Computed values

PET-MAD-S 1.6 (machine-learned potential) gives a neutral Li interstitial in Sc2AsSb (space group P63/mmc) (32-atom cell, from the pure elements) a ΔEf of -0.43 eV. r²SCAN gives a neutral C vacancy defect (site 2 of 2) in niobium ruthenium aluminum carbide Nb8RuAl3C4 (space group Imm2, No. 44) (32-atom supercell, elemental reference states) a ΔEf of 2.79 eV. HSE06 gives a neutral Mg vacancy in MgHf2C (space group P63/mmc) (32-atom cell, from the pure elements) (remark: doubtful: it includes the strain energy of another functional's geometry) a ΔEf of 1.99 eV. BEEF-vdW gives a neutral Hf interstitial in ordered Hf0.5Zr0.5In0.5Al0.5 (space group P4mm, No. 99) (32-atom supercell, elemental reference states) (remark: doubtful: it includes the strain energy of another functional's geometry) a ΔEf of 4.68 eV. r²SCAN gives neutral Zn on the Sr site in WZnSrBaO6 (space group F-43m, No. 216) (40-atom supercell, elemental reference states) (remark: doubtful: the cell's symmetry or starting geometry may have kept it from a lower structure) a ΔEf of 7.41 eV. HSE06 gives a neutral Cs vacancy defect in cesium potassium copper antimonide CsK2Cu3Sb2 (space group R-3m, No. 166) (32-atom supercell, elemental reference states) (remark: doubtful: it includes the strain energy of another functional's geometry) a ΔEf of 2.23 eV. r2SCAN+SOC predicts that a neutral Ge vacancy defect in VTi3Si2Ge2 (space group Pmmm, No. 47) (32-atom supercell, elemental reference states) has a ΔEf of 2.02 eV. OFR2 predicts that a neutral Pd vacancy in HfPd4In3 (space group I4/mmm) (32-atom cell, from the pure elements) (remark: doubtful: it includes the strain energy of another functional's geometry) has a ΔEf of 1.30 eV. PBEsol gives a neutral Nb vacancy defect (site 1 of 2) in hafnium niobium vanadium nitride HfNb2VN4 (space group P3m1, No. 156) (32-atom supercell, elemental reference states) a ΔEf of 3.34 eV. PET-OMat-S (machine-learned potential) predicts that a neutral Ga interstitial in SrAg2InGa (space group Imm2) (25-atom cell, from the pure elements) has a ΔEf of 0.91 eV. HSE06 predicts that a neutral S vacancy defect (site 7 of 7) in ordered Cd0.125Zn0.875S0.875Se0.125 (space group Pm, No. 6) (32-atom supercell, elemental reference states) has a ΔEf of 3.87 eV. MACE-MPA-0 (machine-learned potential) gives a neutral In interstitial in strontium indium phosphide Sr8In2P (space group P-1, No. 2) (33-atom supercell, elemental reference states) a ΔEf of -0.67 eV. HSE06 gives a neutral Sc vacancy defect in Sc2IrCo intermetallic (space group Fm-3m, No. 225) (32-atom supercell, elemental reference states) (remark: doubtful: it includes the strain energy of another functional's geometry) a ΔEf of 4.74 eV. r²SCAN gives a neutral In vacancy defect (site 2 of 2) in ordered In0.6Al0.4N (space group R-3m, No. 166) (40-atom supercell, elemental reference states) a ΔEf of 4.33 eV. LDA gives a neutral C vacancy (site 3 of 7) in Ti2Nb3Ta2C7 (space group Cm) (42-atom cell, from the pure elements) (remark: doubtful: it includes the strain energy of another functional's geometry) a ΔEf of 0.52 eV. r2SCAN-L predicts that a neutral Bi vacancy defect in silver gallium bismuth sulfide Ag3GaBi3S8 (space group R-3m, No. 166) (30-atom supercell, elemental reference states) (remark: doubtful: it includes the strain energy of another functional's geometry) has a ΔEf of 2.84 eV. MACE-MPA-0 (machine-learned potential) gives a neutral C vacancy defect (next to 1 V and 5 Zr) in zirconium vanadium carbide Zr3V2C5 (space group C2/m, No. 12) (30-atom supercell, elemental reference states) a ΔEf of 0.34 eV. r²SCAN predicts that neutral Pd on the Sn site in Pd2CuSn intermetallic (space group P4/mmm, No. 123) (32-atom supercell, elemental reference states) has a ΔEf of 0.24 eV. r2SCAN+rVV10 predicts that a neutral W vacancy (next to 3 Se and 3 Te) in W3MoSe5Te3 (space group P1) (24-atom cell, from the pure elements) has a ΔEf of 3.31 eV. LAK predicts that neutral S on the Sn site in SnZrS2Se2 (space group Cm, No. 8) (24-atom supercell, elemental reference states) (remark: doubtful: it includes the strain energy of another functional's geometry) has a ΔEf of 2.61 eV. PET-OMat-S (machine-learned potential) gives a neutral vanadium vacancy defect (site 2 of 2) in vanadium gallium nitride V3GaN (space group Cmcm, No. 63) (30-atom supercell, elemental reference states) a ΔEf of 2.09 eV. PBEsol gives a neutral Se vacancy defect (5-fold site) in strontium lanthanum scandium selenide Sr3La3ScSe8 (space group R-3m, No. 166) (30-atom supercell, elemental reference states) a ΔEf of 4.56 eV. HSE06 gives a neutral Cu vacancy defect (site 2 of 7) in AuCu14Al intermetallic (space group Amm2, No. 38) (48-atom supercell, elemental reference states) (remark: doubtful: it includes the strain energy of another functional's geometry) a ΔEf of 1.16 eV. r²SCAN gives a neutral Zr vacancy in ScZr2InN (space group P4/mmm) (30-atom cell, from the pure elements) a ΔEf of 1.28 eV. HSE06 gives a neutral Ti vacancy defect in Ti2TaZn6 intermetallic (space group P6/mmm, No. 191) (27-atom supercell, elemental reference states) (remark: doubtful: it includes the strain energy of another functional's geometry) a ΔEf of 2.06 eV. PBEsol gives a neutral O vacancy defect (next to 3 Cr and 2 Fe) in xieite (Cr2FeO4) (42-atom supercell, elemental reference states) a ΔEf of 3.70 eV. PBEsol predicts that neutral Cd on the Mg site in ordered CsMg0.5Cd0.5Bi (space group P-4m2, No. 115) (24-atom supercell, elemental reference states) has a ΔEf of 0.56 eV. PBEsol predicts that a neutral Ti vacancy defect in Ti2Pt9Zn intermetallic (space group P4/mmm, No. 123) (24-atom supercell, elemental reference states) has a ΔEf of 4.70 eV. PBEsol predicts that a neutral C interstitial in RuCu2Al3 (space group P4/mmm) (24-atom cell, from the pure elements) has a ΔEf of 2.85 eV. r²SCAN predicts that neutral H at an interstitial site in La2Pt4AuSn3 intermetallic (space group P-4m2, No. 115) (30-atom supercell, elemental reference states) (remark: doubtful: it includes the strain energy of another functional's geometry) has a ΔEf of 0.13 eV. PBEsol predicts that a neutral Al vacancy in Ta2PdAl3 (space group P63/mmc) (36-atom cell, from the pure elements) has a ΔEf of 2.82 eV. SevenNet-l3i5 (machine-learned potential) gives a neutral Cl vacancy defect (site 1 of 2) in IrCs2FCl5 (space group I4mm, No. 107) (36-atom supercell, elemental reference states) a ΔEf of 1.74 eV.